First-principles data

crystal	space group	theory	shear elastic modulus [GPa]	Young's modulus (Y) [GPa]
SrZr2N3	P-3m1	r2SCAN	134	325
Bi12 Br4 La1 Sr15	Im3̄m	LDA	12	32
In1 Lu3 O6	R3̄	r2SCAN	68	179
Br6 Cs2 Sb1	Fm3̄m	r2SCAN+rVV10	9	22
ordered Cu₃Sn₀.₅Si₀.₅Ta₃O₁₁	R3̄	r2SCAN+U	59	162
O8 Pt3 Zn2	P4₃32	r2SCAN	45	123
F1 O1 Ti1	Pmn2₁	r2SCAN	47	129
Ag1 Bi1 Se1 Te1	R3m	PBEsol	22	59
ordered BaSn₁.₅Ge₁.₅	P6̄m2	r2SCAN	15	38
Po2 Te1	C2	r2SCAN	14	35
Pb1 Pt1 Ti6	F4₁32	r2SCAN	75	190
Hg1 Sn1 Te4 Zn1	I4̄	r2SCAN+rVV10	16	40
inverse spinel NiGa₂O₄	Imma	r2SCAN+U	94	245
spinel MnRh₂O₄	-	r2SCAN+U	51	139
Re2 Ta1 Ti1	R3̄m	PBEsol	125	326
Ac5 Ge1 Pb3	P6₃/mcm	r2SCAN	18	46